Computed values

[rVV10] InS₃Sc [Cc], S-site P (next to 2 In and 1 Sc), 1 out of 18: net spin magnetization integrated over the cell = 1 μ_B, maximum site-projected spin moment = 0.438 μ_B
[PBEsol] Al₄Co₂NbRu₃ [P4mm], (110) surface, 6.4-Å-thick slab: surface energy γ = 2.36 J m-2
[r²SCAN+rVV10] Ba2LaNbO6 [C2/m], Ga substituting for Nb, 1 in 4 (remark: doubtful: it includes the strain energy of another functional's geometry): ΔE_sub = 8.28 eV
[HSE06] Be2SnSiSb2As2 [P1]: calculated band gap = 0.74 eV